Relaxed structures from a DFT study of these cases:
- H2 adsorbed on a full inhibitor layer of N,N-dimethylaniline (bound by PhNMe2 → C8H10N* + ½ H2; 2.0 per nm²) on bare Mo(110)
- the reaction C8H10N* + H2 → PhNMe2 + H* at a full inhibitor layer of N,N-dimethylaniline (bound by PhNMe2 → C8H10N* + ½ H2; 2.0 per nm²) on bare Mo(110)

They can include metastable forms and reference structures, such as a clean host or a free molecule. Learned potentials proposed many of the starting structures, and made any amorphous part.

A slab (C24H32Mo88N3), relaxed in r2SCAN+rVV10 with the first 44 atoms held:
147
Lattice="12.9631 0 0 -6.1003 11.8623 0 0 0 27.5" pbc="T T F"
Mo 6.482 0 6
Mo 9.15 0.539 6
Mo 11.819 1.078 6
Mo 1.525 1.618 6
Mo 4.194 2.157 6
Mo 6.863 2.696 6
Mo 9.532 3.235 6
Mo -0.762 3.774 6
Mo 1.906 4.314 6
Mo 4.575 4.853 6
Mo 7.244 5.392 6
Mo -3.05 5.931 6
Mo -0.381 6.47 6
Mo 2.288 7.01 6
Mo 4.957 7.549 6
Mo 7.625 8.088 6
Mo -2.669 8.627 6
Mo 0 9.166 6
Mo 2.669 9.706 6
Mo 5.338 10.245 6
Mo -4.957 10.784 6
Mo -2.288 11.323 6
Mo 0 0 8.223
Mo 2.669 0.539 8.223
Mo 5.338 1.078 8.223
Mo 8.007 1.618 8.223
Mo 10.676 2.157 8.223
Mo 0.381 2.696 8.223
Mo 3.05 3.235 8.223
Mo 5.719 3.774 8.223
Mo 8.388 4.314 8.223
Mo -1.906 4.853 8.223
Mo 0.763 5.392 8.223
Mo 3.431 5.931 8.223
Mo 6.1 6.47 8.223
Mo 8.769 7.01 8.223
Mo -1.525 7.549 8.223
Mo 1.144 8.088 8.223
Mo 3.813 8.627 8.223
Mo 6.482 9.166 8.223
Mo -3.813 9.706 8.223
Mo -1.144 10.245 8.223
Mo 1.525 10.784 8.223
Mo 4.194 11.323 8.223
Mo 9.156 0.558 10.448
Mo -0.777 3.762 10.44
Mo 4.557 4.854 10.422
Mo 7.243 5.402 10.447
Mo 7.648 8.11 10.439
Mo -0.003 9.146 10.447
Mo -4.955 10.787 10.442
Mo 11.808 1.091 10.457
Mo 1.545 1.611 10.487
Mo 4.213 2.164 10.467
Mo 6.862 2.68 10.462
Mo 9.524 3.249 10.455
Mo 1.889 4.313 10.475
Mo -3.03 5.939 10.464
Mo -0.361 6.456 10.456
Mo 2.283 7.026 10.453
Mo 4.941 7.556 10.462
Mo -2.676 8.633 10.459
Mo 2.664 9.711 10.46
Mo 5.355 10.249 10.462
Mo -2.295 11.344 10.476
Mo 0.377 11.85 10.462
Mo 2.676 0.532 12.585
Mo 7.946 1.682 12.622
Mo 5.74 3.861 12.628
Mo 8.435 4.302 12.592
Mo -1.887 4.858 12.605
Mo 0.757 5.374 12.56
Mo 6.128 6.501 12.551
Mo -1.47 7.517 12.629
Mo 1.169 8.142 12.616
Mo 3.853 8.627 12.62
Mo 6.456 9.166 12.619
Mo 1.531 10.791 12.551
Mo 4.15 11.317 12.628
Mo -6.074 11.834 12.647
Mo 10.683 2.102 12.679
Mo 3.051 3.251 12.712
Mo 3.428 5.941 12.694
Mo 8.727 6.987 12.658
Mo -3.763 9.66 12.683
Mo -1.129 10.284 12.71
Mo 5.341 1.09 12.763
Mo 0.357 2.684 12.765
C 9.503 5.316 14.436
C 5.272 5.424 14.544
C 4.922 9.518 14.493
C 6.717 1.333 14.642
C -0.602 8.545 14.583
C 11.442 0.117 14.749
C 0.775 1.031 14.699
C 4.86 3.001 14.691
C -2.924 7.736 14.699
C 5.8 4.085 14.801
C 2.968 4.634 14.836
H -2.428 5.126 14.793
C 3.878 5.74 14.841
H 5.975 6.244 14.781
N 9.073 6.681 14.827
C -1.523 7.449 14.822
C -3.435 9.1 14.848
C -1.04 9.924 14.839
N 4.425 10.883 14.807
C 10.886 1.461 14.856
C 0.285 2.39 14.91
C -1.152 2.567 14.856
C 3.418 3.252 14.852
H 0.445 8.339 14.866
H 5.948 9.358 14.884
C -2.466 10.165 14.856
C 6.755 11.755 14.852
H 1.81 0.85 14.999
N 5.313 1.645 14.965
H 7.428 2.109 14.987
H 8.878 4.6 14.992
H 4.302 8.814 15.065
H 6.949 0.399 15.152
H 1.966 4.814 15.219
H -1.519 3.488 15.29
H 6.736 3.953 15.33
H -1.161 6.545 15.293
H 7.142 10.856 15.311
H -2.791 11.112 15.268
H 9.954 1.608 15.384
H 2.828 2.556 15.432
H 3.634 6.624 15.417
H -4.339 9.259 15.424
H -0.378 10.565 15.407
H 0.862 3.078 15.518
H 2.643 10.16 15.588
H 9.028 0.011 15.912
C 3.402 10.899 15.856
H 7.566 5.883 16.036
C 8.237 6.739 16.031
H 7.633 7.644 16.034
C 4.899 1.176 16.297
H 3.816 1.185 16.393
H 5.252 0.163 16.464
H 1.801 7.524 16.574
H 3.845 10.647 16.828
H 8.867 6.713 16.928
H 5.327 1.836 17.062
H 1.813 7.612 17.313

A slab (C24H32Mo88N3), relaxed in r2SCAN+rVV10 with the first 44 atoms held:
147
Lattice="12.9631 0 0 -6.1003 11.8623 0 0 0 27.5" pbc="T T F"
Mo 6.482 0 6
Mo 9.15 0.539 6
Mo 11.819 1.078 6
Mo 1.525 1.618 6
Mo 4.194 2.157 6
Mo 6.863 2.696 6
Mo 9.532 3.235 6
Mo -0.762 3.774 6
Mo 1.906 4.314 6
Mo 4.575 4.853 6
Mo 7.244 5.392 6
Mo -3.05 5.931 6
Mo -0.381 6.47 6
Mo 2.288 7.01 6
Mo 4.957 7.549 6
Mo 7.625 8.088 6
Mo -2.669 8.627 6
Mo 0 9.166 6
Mo 2.669 9.706 6
Mo 5.338 10.245 6
Mo -4.957 10.784 6
Mo -2.288 11.323 6
Mo 0 0 8.223
Mo 2.669 0.539 8.223
Mo 5.338 1.078 8.223
Mo 8.007 1.618 8.223
Mo 10.676 2.157 8.223
Mo 0.381 2.696 8.223
Mo 3.05 3.235 8.223
Mo 5.719 3.774 8.223
Mo 8.388 4.314 8.223
Mo -1.906 4.853 8.223
Mo 0.763 5.392 8.223
Mo 3.431 5.931 8.223
Mo 6.1 6.47 8.223
Mo 8.769 7.01 8.223
Mo -1.525 7.549 8.223
Mo 1.144 8.088 8.223
Mo 3.813 8.627 8.223
Mo 6.482 9.166 8.223
Mo -3.813 9.706 8.223
Mo -1.144 10.245 8.223
Mo 1.525 10.784 8.223
Mo 4.194 11.323 8.223
Mo 9.155 0.558 10.447
Mo -0.777 3.762 10.44
Mo 4.558 4.854 10.422
Mo 7.243 5.403 10.447
Mo 7.648 8.111 10.439
Mo -0.003 9.146 10.447
Mo -4.955 10.787 10.442
Mo 11.807 1.09 10.457
Mo 1.545 1.611 10.486
Mo 4.213 2.164 10.467
Mo 6.861 2.681 10.462
Mo 9.524 3.249 10.455
Mo 1.889 4.313 10.475
Mo -3.031 5.94 10.464
Mo -0.361 6.455 10.456
Mo 2.283 7.025 10.453
Mo 4.942 7.556 10.462
Mo -2.676 8.633 10.46
Mo 2.664 9.711 10.459
Mo 5.356 10.25 10.461
Mo -2.295 11.343 10.476
Mo 0.378 11.85 10.462
Mo 1.53 10.791 12.549
Mo 2.675 0.532 12.584
Mo 7.944 1.684 12.624
Mo 5.737 3.863 12.628
Mo 8.432 4.302 12.591
Mo -1.887 4.858 12.605
Mo 0.756 5.372 12.559
Mo 6.126 6.503 12.553
Mo -1.467 7.516 12.631
Mo 1.169 8.141 12.615
Mo 3.851 8.626 12.614
Mo 6.457 9.166 12.621
Mo 4.148 11.318 12.627
Mo -6.075 11.833 12.647
Mo 10.682 2.102 12.679
Mo 3.05 3.249 12.711
Mo 3.428 5.941 12.695
Mo 8.726 6.987 12.659
Mo -3.762 9.66 12.685
Mo -1.128 10.285 12.711
Mo 5.341 1.091 12.763
Mo 0.355 2.683 12.764
C 9.499 5.317 14.434
C 5.249 5.436 14.549
C 4.922 9.521 14.489
C 6.714 1.349 14.644
C -0.596 8.536 14.593
C 11.44 0.117 14.746
C 0.773 1.029 14.699
C 4.848 3.008 14.69
C -2.922 7.735 14.701
C 5.783 4.096 14.8
C 2.949 4.633 14.83
H -2.433 5.122 14.793
C 3.852 5.744 14.845
H 5.948 6.257 14.788
N 9.073 6.682 14.826
C -1.522 7.444 14.826
C -3.43 9.099 14.848
C -1.032 9.916 14.841
N 4.422 10.884 14.806
C 10.884 1.461 14.856
C 0.284 2.389 14.909
C -1.153 2.567 14.856
C 3.405 3.253 14.85
H 0.45 8.324 14.881
H 5.936 9.348 14.904
C -2.457 10.162 14.855
C 6.752 11.754 14.851
H 1.808 0.848 14.999
N 5.307 1.653 14.964
H 7.418 2.129 14.99
H 8.87 4.602 14.987
H 4.278 8.814 15.031
H 6.949 0.416 15.157
H 1.944 4.807 15.208
H -1.519 3.488 15.29
H 6.716 3.97 15.336
H -1.165 6.535 15.29
H 7.138 10.855 15.311
H -2.78 11.11 15.268
H 9.952 1.608 15.385
H 2.818 2.555 15.432
H 3.595 6.627 15.417
H -4.331 9.261 15.428
H -0.369 10.561 15.403
H 0.86 3.075 15.519
H 2.646 10.156 15.597
H 9.028 0.009 15.916
C 3.405 10.898 15.86
H 7.549 5.896 16.022
C 8.233 6.741 16.027
H 7.643 7.654 16.035
C 4.895 1.179 16.295
H 3.811 1.189 16.392
H 5.246 0.165 16.455
H 3.853 10.65 16.83
H 8.859 6.698 16.927
H 5.324 1.835 17.062
H 5.242 7.847 17.185
H 5.324 7.543 17.859

A slab (C24H30Mo88N3), relaxed in r2SCAN+rVV10 with the first 44 atoms held:
145
Lattice="12.9631 0 0 -6.1003 11.8623 0 0 0 27.5" pbc="T T F"
Mo 6.482 0 6
Mo 9.15 0.539 6
Mo 11.819 1.078 6
Mo 1.525 1.618 6
Mo 4.194 2.157 6
Mo 6.863 2.696 6
Mo 9.532 3.235 6
Mo -0.762 3.774 6
Mo 1.906 4.314 6
Mo 4.575 4.853 6
Mo 7.244 5.392 6
Mo -3.05 5.931 6
Mo -0.381 6.47 6
Mo 2.288 7.01 6
Mo 4.957 7.549 6
Mo 7.625 8.088 6
Mo -2.669 8.627 6
Mo 0 9.166 6
Mo 2.669 9.706 6
Mo 5.338 10.245 6
Mo -4.957 10.784 6
Mo -2.288 11.323 6
Mo 0 0 8.223
Mo 2.669 0.539 8.223
Mo 5.338 1.078 8.223
Mo 8.007 1.618 8.223
Mo 10.676 2.157 8.223
Mo 0.381 2.696 8.223
Mo 3.05 3.235 8.223
Mo 5.719 3.774 8.223
Mo 8.388 4.314 8.223
Mo -1.906 4.853 8.223
Mo 0.763 5.392 8.223
Mo 3.431 5.931 8.223
Mo 6.1 6.47 8.223
Mo 8.769 7.01 8.223
Mo -1.525 7.549 8.223
Mo 1.144 8.088 8.223
Mo 3.813 8.627 8.223
Mo 6.482 9.166 8.223
Mo -3.813 9.706 8.223
Mo -1.144 10.245 8.223
Mo 1.525 10.784 8.223
Mo 4.194 11.323 8.223
Mo 9.155 0.558 10.447
Mo -0.778 3.762 10.44
Mo 4.557 4.854 10.421
Mo 7.243 5.402 10.447
Mo 7.648 8.111 10.439
Mo -0.003 9.146 10.448
Mo -4.955 10.787 10.442
Mo 11.807 1.091 10.457
Mo 1.545 1.611 10.487
Mo 4.213 2.164 10.468
Mo 6.861 2.68 10.462
Mo 9.524 3.249 10.455
Mo 1.889 4.313 10.475
Mo -3.031 5.94 10.464
Mo -0.361 6.456 10.456
Mo 2.283 7.026 10.453
Mo 4.942 7.556 10.462
Mo -2.676 8.633 10.46
Mo 2.664 9.711 10.459
Mo 5.355 10.25 10.461
Mo -2.295 11.344 10.476
Mo 0.377 11.85 10.462
Mo 1.53 10.792 12.55
Mo 2.675 0.532 12.584
Mo 7.945 1.683 12.624
Mo 5.738 3.863 12.628
Mo 8.433 4.302 12.591
Mo -1.888 4.859 12.605
Mo 0.756 5.372 12.559
Mo 6.126 6.502 12.551
Mo -1.467 7.516 12.631
Mo 1.169 8.141 12.615
Mo 3.853 8.628 12.618
Mo 6.457 9.167 12.619
Mo 4.149 11.318 12.627
Mo -6.075 11.834 12.647
Mo 10.682 2.102 12.679
Mo 3.05 3.25 12.711
Mo 3.428 5.942 12.694
Mo 8.727 6.987 12.658
Mo -3.762 9.66 12.684
Mo -1.129 10.285 12.711
Mo 5.341 1.091 12.764
Mo 0.355 2.684 12.764
C 9.499 5.316 14.435
C 5.254 5.435 14.547
C 4.921 9.519 14.492
C 6.714 1.347 14.644
C -0.598 8.537 14.594
C 11.44 0.118 14.748
C 0.773 1.032 14.698
C 4.849 3.008 14.69
C -2.924 7.735 14.701
C 5.786 4.095 14.8
C 2.953 4.636 14.831
H -2.434 5.123 14.794
C 3.858 5.745 14.844
H 5.954 6.255 14.784
N 9.071 6.682 14.826
C -1.524 7.445 14.826
C -3.432 9.1 14.848
C -1.034 9.917 14.841
N 4.423 10.885 14.806
C 10.885 1.462 14.856
C 0.284 2.392 14.909
C -1.153 2.568 14.855
C 3.407 3.255 14.85
H 0.448 8.325 14.883
H 5.949 9.361 14.88
C -2.46 10.163 14.855
C 6.753 11.756 14.851
H 1.808 0.85 14.998
N 5.307 1.652 14.964
H 7.419 2.126 14.99
H 8.871 4.601 14.989
H 4.303 8.815 15.065
H 6.947 0.414 15.156
H 1.949 4.811 15.209
H -1.52 3.489 15.289
H 6.719 3.967 15.335
H -1.167 6.536 15.291
H 7.14 10.858 15.31
H -2.782 11.111 15.268
H 9.952 1.609 15.385
H 2.819 2.557 15.432
H 3.603 6.63 15.415
H -4.333 9.261 15.428
H -0.372 10.562 15.404
H 0.86 3.078 15.519
H 2.643 10.159 15.587
H 9.022 0.012 15.905
C 3.4 10.901 15.854
H 7.558 5.887 16.029
C 8.231 6.741 16.027
H 7.628 7.647 16.028
C 4.893 1.179 16.295
H 3.81 1.188 16.39
H 5.246 0.166 16.457
H 3.841 10.655 16.827
H 8.857 6.714 16.926
H 5.321 1.836 17.062

A slab (C16H21Mo88N2), relaxed in r2SCAN+rVV10 with the first 44 atoms held:
127
Lattice="12.9631 0 0 -6.1003 11.8623 0 0 0 27.5" pbc="T T F"
Mo 6.482 0 6
Mo 9.15 0.539 6
Mo 11.819 1.078 6
Mo 1.525 1.618 6
Mo 4.194 2.157 6
Mo 6.863 2.696 6
Mo 9.532 3.235 6
Mo -0.762 3.774 6
Mo 1.906 4.314 6
Mo 4.575 4.853 6
Mo 7.244 5.392 6
Mo -3.05 5.931 6
Mo -0.381 6.47 6
Mo 2.288 7.01 6
Mo 4.957 7.549 6
Mo 7.625 8.088 6
Mo -2.669 8.627 6
Mo 0 9.166 6
Mo 2.669 9.706 6
Mo 5.338 10.245 6
Mo -4.957 10.784 6
Mo -2.288 11.323 6
Mo 0 0 8.223
Mo 2.669 0.539 8.223
Mo 5.338 1.078 8.223
Mo 8.007 1.618 8.223
Mo 10.676 2.157 8.223
Mo 0.381 2.696 8.223
Mo 3.05 3.235 8.223
Mo 5.719 3.774 8.223
Mo 8.388 4.314 8.223
Mo -1.906 4.853 8.223
Mo 0.763 5.392 8.223
Mo 3.431 5.931 8.223
Mo 6.1 6.47 8.223
Mo 8.769 7.01 8.223
Mo -1.525 7.549 8.223
Mo 1.144 8.088 8.223
Mo 3.813 8.627 8.223
Mo 6.482 9.166 8.223
Mo -3.813 9.706 8.223
Mo -1.144 10.245 8.223
Mo 1.525 10.784 8.223
Mo 4.194 11.323 8.223
Mo 9.151 0.55 10.445
Mo -0.757 3.752 10.443
Mo 4.562 4.857 10.432
Mo 7.237 5.399 10.446
Mo 7.637 8.113 10.45
Mo -4.958 10.795 10.435
Mo 11.815 1.075 10.454
Mo 1.544 1.621 10.476
Mo 4.215 2.159 10.462
Mo 6.854 2.676 10.457
Mo 9.528 3.239 10.459
Mo 1.904 4.329 10.459
Mo -3.045 5.938 10.454
Mo -0.372 6.444 10.458
Mo 2.278 7.027 10.461
Mo 4.95 7.546 10.461
Mo -2.677 8.632 10.461
Mo -0.004 9.143 10.46
Mo 2.674 9.712 10.472
Mo 5.348 10.246 10.457
Mo -2.291 11.337 10.467
Mo 0.375 11.853 10.466
Mo 2.638 0.511 12.57
Mo 7.973 1.682 12.647
Mo 10.659 2.129 12.596
Mo 0.34 2.662 12.589
Mo 5.727 3.848 12.622
Mo 8.419 4.307 12.591
Mo -1.916 4.827 12.636
Mo 0.745 5.352 12.56
Mo 6.101 6.541 12.574
Mo -1.464 7.503 12.634
Mo 1.16 8.096 12.637
Mo 3.832 8.683 12.61
Mo 6.46 9.188 12.584
Mo 1.598 10.799 12.573
Mo 4.2 11.377 12.607
Mo 6.85 11.852 12.593
Mo 3.019 3.198 12.688
Mo 3.418 5.902 12.69
Mo 8.727 6.984 12.655
Mo -3.763 9.673 12.699
Mo -1.133 10.279 12.711
Mo 5.352 1.072 12.767
H 2.262 9.231 13.737
C 9.496 5.273 14.457
C 5.144 5.424 14.55
C 6.689 1.355 14.647
C -0.617 8.497 14.646
C 4.795 2.981 14.686
C -2.943 7.702 14.705
C 5.707 4.091 14.788
H 5.82 6.261 14.801
N 9.058 6.647 14.817
C -1.546 7.411 14.839
C -3.445 9.069 14.849
C -1.053 9.878 14.848
C 3.353 3.208 14.854
C 2.873 4.568 14.893
H -2.469 5.024 14.876
C 3.747 5.689 14.868
H 0.418 8.281 14.944
C -2.475 10.132 14.859
N 5.28 1.638 14.96
H 7.387 2.151 14.965
H 8.818 4.575 14.969
H 6.957 0.438 15.17
H 1.857 4.712 15.25
H 2.735 2.452 15.321
H 6.632 3.982 15.341
H -1.199 6.488 15.281
H 3.459 6.62 15.34
H -2.809 11.084 15.254
H -4.372 9.246 15.379
H -0.381 10.539 15.379
H 7.568 7.627 15.948
H 7.507 5.867 15.979
C 8.175 6.725 15.988
C 4.855 1.147 16.282
H 5.233 0.143 16.444
H 3.772 1.129 16.357
H 8.769 6.714 16.909
H 5.256 1.81 17.058
